Computed values

PdMg$_3$ in P6$_3$cm, r2SCAN structure by PBEsol => product ρλ of resistivity and mean free path (constant mean free path, along a) 12.6 ×10⁻¹⁶ Ω m², product ρλ of resistivity and mean free path (constant mean free path, along c) 11.3 ×10⁻¹⁶ Ω m², product ρλ of resistivity and mean free path (constant mean free path, from the conductivity's mean over directions) 12.2 ×10⁻¹⁶ Ω m²
In-Ga-Zn oxide (amorphous, 1:4:1 metal atomic ratio), In atom (bonded to 5 O; 3.18 Å from the defect) at interstitial H (charge +1; as a hydroxyl; nearest metals In at 2.5 Å, In at 2.7 Å, Ga at 3.0 Å, In at 3.2 Å and In at 3.3 Å) by LAK on r2SCAN geometries (remark: such values missed their lab check, which had only other elements; a learned potential made the glass) => quadrupole coupling C_Q of ¹¹⁵In -188 MHz
ferroelectric NbLiO$_3$ in R3c, $\mathrm{C_{Li}}$ center by DD-RSH-CAM (remark: this charge state isn't settled) => distance from the C atom to its nearest neighbour, O (charge +3) 1.29 Å, displacement of the C atom from the lattice site (charge +3) 0.67 Å, distance from the C atom to its nearest neighbour, O (charge +2) 1.28 Å, displacement of the C atom from the lattice site (charge +2) 0.65 Å, distance from the C atom to its nearest neighbour, O (charge +1) 1.39 Å, displacement of the C atom from the lattice site (charge +1) 2.00 Å
amorphous InGaZnO$_4$ generated with a cooling rate of 3 K/ps, O atom (bonded to 1 In and 2 Ga; 3.57 Å from the defect) at an O vacancy holding one H (charge +1; as H on metal; the missing O was bonded to 1 In and 2 Ga; nearest metals Ga at 1.5 Å, Ga at 2.0 Å, In at 2.5 Å, In at 3.2 Å and Ga at 3.6 Å) by LAK on r2SCAN geometries (remark: such values missed their lab check; a learned potential made the glass; includes a lasting rearrangement of the glass) => quadrupole coupling C_Q of ¹⁷O 4.41 MHz
splitting of adsorbed H$_2$ into 2 adsorbed hydrogen atoms on the ruthenium (0001) surface carrying 5.9 C$_2$H$_5$ species per square nanometer, 1.02 nm² cell by rev-vdW-DF2 (remark: this method missed its lab check on clean surfaces' barriers; a stray imaginary mode, so a lower structure may lie near; an adsorbed state may be short-lived; getting through the layer probably has a higher barrier; no saddle, as the path falls straight to the products; the top lies below the separated reactants or products) => energy of the proposed path's top above the adsorbed reactant -0.04 eV
P42/nmc-phase Hf$_{0.5}$Zr$_{0.5}$O$_2$ with 12.5% Nb cation substitution compensated by vacancies on 3.12% of the cation sites, stress-free, one quasi-random Zr14Hf13Nb4O64 cell by r2SCAN+rVV10 (remark: the tetragonal cell is distorted, and is tetragonal only on average) => effective coordination number of Nb 5.3, mean bond length of Nb 1.968 Å, effective coordination number of Hf 6.9, mean bond length of Hf 2.144 Å, effective coordination number of Zr 6.4, mean bond length of Zr 2.136 Å
single Ta adatom on suspended monolayer 1H (trigonal prismatic) MoS$_2$ with one Mo site occupied by Nb by HSE06+rVV10 on r2SCAN+rVV10 geometries (remark: the same calculation in r2SCAN+rVV10 missed its lab check) => energy relative to the free atom (at the transition state for passing through) -3.08 eV, energy relative to an adatom on the pristine sheet (at the transition state for passing through) -0.16 eV
vacancy-compensated La-doped HfO$_2$ (monoclinic, P21/c) with 6.25% La on cation sites and 1.56% vacancies on O sites, clamped to the polar phase's (111) plane at +2% biaxial strain, in its own lowest orientation, one quasi-random Hf30La2O63 cell by r2SCAN+rVV10 => mean Bader charge of La 2.13 e, mean Bader charge of Hf 2.71 e, mean Bader charge of O -1.36 e
(0001) surface of β-Si$_3$N$_4$ with 6.0 OH and 6.0 NH groups per square nanometre, bis(2,4-dimethylpentadienyl)ruthenium adsorbed, 1.50 nm² cell by HSE06-D3(BJ)//r2SCAN+rVV10 (remark: not checked against measurements; the slab has a lower form) => molecular adsorption energy (negative if bound) -0.95 eV
bare W(110) slab, reaction MoCl5 → MoCl4* + Cl* at a full inhibitor layer of isopropanol (bound by iPrOH → C3H7O* + ½ H2; 4.0 per nm²), less one molecule per cell,, 1.48 nm² cell by rev-vdW-DF2//r2SCAN+rVV10 (remark: not checked against measurements; from a constrained structure, not a true saddle; the inhibitors move aside, over an unknown barrier) => transition-state energy (relative to the separated reactants) -5.20 eV, shift of the transition-state energy by the inhibitor (inhibited less uninhibited surface, each at its best site) 0.94 eV
gas-phase reaction VOCl3 → VCl3 + O by PBE0-D3(BJ) (remark: not checked against measurements) => bond dissociation enthalpy at 298 K 504.4 kJ/mol, reaction entropy at 298 K and 1 bar 161 J/(mol K)
MoO$_2$(NH$_2$)Br_ads → MoO$_2$Br_ads + NH$_2$_ads on Mo$_2$N(001) (β phase, Mo/N surface termination) by harmonic transition-state theory on RPBE//rev-vdW-DF2 => log10 of the forward rate constant in s⁻¹ (200 °C) 3.8, log10 of the forward rate constant in s⁻¹ (300 °C) 5.5, log10 of the forward rate constant in s⁻¹ (400 °C) 6.6, log10 of the backward rate constant in s⁻¹ (300 °C, per site at unit coverages) 11.3